First-principles data

GGA-PBE run on Au, (311) film, about 12 Å thick finished: WF = 5.03 eV